Simulation summary

orthorhombic Pb2TiO4 in Pnma, No. 62
functional: DFT (r2SCAN)
CBM effective mass: 0.89 m₀

Ir3S8 in R-3
functional: hybrid DFT (HSE06)
CBM effective mass: 0.96 m₀